DFT results

At the rSCAN level, GeSi4 (001) in C2/m, #12 (hydrogen-terminated film, 8.3 Å thick) shows an electron affinity of 3.53 eV.
At the LDA level, a sheet of CdHfCl6 in R3 (1 layer) (remark: doubtful: it includes the strain energy of another functional's geometry) shows a heat of formation of -1.70 eV per atom.
At the PBEsol level, the (311) surface of Cu in Fm-3m (9.7 Å film) shows a mean density of states in a window of roughly ±0.2 eV centred on EF of 0.327 states/eV per atom.
At the revPBE level, YHfNi4 in F-43m, #216 shows a mean density of states in a window of roughly ±0.4 eV centred on EF of 0.744 states/eV per atom.
At the r2SCAN level, a substitutional titanium impurity at the tantalum site in TaRu in R-3m, #166 (1-in-16 replacement) shows a mean density of states in a window of roughly ±0.4 eV centred on EF of 0.911 states/eV per atom.
At the LDA level, ThSc in P4/mmm (remark: doubtful: the cell and its end members may not have kept one structure) shows a ΔE_mix vs. Fm-3m Th and Fm-3m Sc of 6.837 meV/atom.
At the PBEsol level, rh-In2O3 (0001) (7.4 Å thick) shows an ionization potential (IP) of 7.24 eV. When In2O3 (Ia-3) is measured, the ionisation energy is 8.15 eV.
According to vdW-DF-C09, a neutral silicon-site vacancy (site 4 of 5) in Ge3Si5 in P3m1, #156 (cell size N_atoms = 32) has a total magnetic moment per cell of 0.001 μ_B and a maximum site-projected spin moment of 0.000 μ_B.